GGA-PBE run on 6H-SiC in P63mc, started as P63mc (remark: doubtful: it includes the strain energy of another functional's geometry) finished: relative energy vs. the P3m1 polymorph = -0.36 meV/atom
MACE-MPA-0 (machine-learned potential) run on SnSi2 in #191 finished: relative energy vs. the P3m1 polymorph = 253.1 meV/atom
PET-MAD-S 1.6 (machine-learned potential) run on ordered Mg0.75Zn0.25O in #166 finished: relative energy vs. the P3m1 polymorph = -75.14 meV/atom
LDA run on ordered In0.5Al0.5N in #33 (remark: doubtful: it includes the strain energy of another functional's geometry) finished: relative energy vs. the P3m1 polymorph = -112.7 meV/atom
LDA run on CuInTe2 in #123 (remark: doubtful: it includes the strain energy of another functional's geometry) finished: relative energy vs. the P3m1 polymorph = 149.4 meV/atom
GGA-PBE run on ordered CdSe0.5Te0.5 in #160 (remark: doubtful: it includes the strain energy of another functional's geometry) finished: relative energy vs. the P3m1 polymorph = -2.63 meV/atom
RPBE run on TaC in #186, relaxed from P63mc polymorph 2 (remark: doubtful: it includes the strain energy of another functional's geometry) finished: relative energy vs. the P3m1 polymorph = -0.58 meV/atom
revPBE run on TiTa in #65 (remark: doubtful: it includes the strain energy of another functional's geometry) finished: relative energy vs. the P3m1 polymorph = -79.55 meV/atom